Crystal; Symmetry; Case; Theory; Work function [eV]; measured
Ag2TiIn (111) surface; Fm-3m; -; r2SCAN; 4.53; -
NiRh2Se4 (30-1) surface; C2/m; -; r2SCAN+rVV10; 5.30; -
Fe13Sn2 (1-21) surface; P-1; -; r2SCAN; 4.58; -
Ti6Al2C (111) surface; Fm-3m; -; r2SCAN; 4.18; -
PrAgAl2; R-3m; (10-17) surface; r2SCAN; 3.82; -
Nb6Si5 (010) surface; Ibam; -; r2SCAN; 4.39; -
NbMnCo4 (100) surface; F-43m; -; r2SCAN; 4.26; -
Nb5AlSn2 (100) surface; I4/mcm; -; r2SCAN; 4.34; -
TiTcB2 (100) surface; Pnma; -; r2SCAN; 3.59; -
Fe2GeSi; P4/mmm; (102) surface, no spin; r2SCAN+rVV10; 4.89; -
Ba2CuGeSi2; Fmmm; (012) surface; r2SCAN; 2.97; -
ScNbN2 (10-10) surface; P63/mmc; -; r2SCAN; 3.19; -
YAu2Zn3 (10-11) surface; P6/mmm; -; r2SCAN; 4.36; -
CaIn; I4/mmm; (112) surface; r2SCAN+rVV10; 3.03; -
Co2FeSi (211) surface; Fm-3m; -; r2SCAN; 4.31; -
rock-salt VC (100) surface; Fm-3m; -; r2SCAN; 4.28; VC (Fm-3m): work function 3.85 eV (298 K)
Li3Mg4Ni (101) surface; P4/mmm; -; r2SCAN; 3.04; -
ScBC (101) surface; Cmcm; -; r2SCAN; 3.48; -
Sc6Zr2O (11-2) surface; C2/m; -; r2SCAN; 3.38; -
permingeatite (Cu3SbSe4); -; (102) facet; r2SCAN+rVV10; 5.28; -
Y3AsSe2; Immm; (105) surface; r2SCAN; 2.54; -
CrB-type HfAl (130) surface; -; -; r2SCAN; 4.21; -
Ir2Ge3 (11-20) surface; R-3c; -; r2SCAN; 4.65; -
Pr4Ni3C5 (201) surface; C2/m; NM calculation; r2SCAN; 3.06; -
Sc6Fe2Al (100) surface; Immm; -; r2SCAN; 2.91; -
NbMo5 (111) surface; Cmmm; -; r2SCAN+rVV10; 4.00; -
Sc7Sn3N2 (001) surface; I4/mmm; -; r2SCAN; 3.54; -
K3In4Bi4 (110) surface; Immm; -; r2SCAN+rVV10; 3.04; -
Sn2Te5 (0001) surface; R-3m; -; r2SCAN; 4.89; -
CaCoSi2; P21/m; (111) surface, no spin; r2SCAN; 3.80; -
Li2LaNb2O7 (103) surface; I4/mmm; -; r2SCAN; 3.08; -
La3Ta2N6 (102) surface; I4/mmm; -; r2SCAN; 2.83; -